## orthorhombic Sc3CuSi2(013) (Pnma, #62)
r2SCAN+rVV10 results
WF: 4.1 eV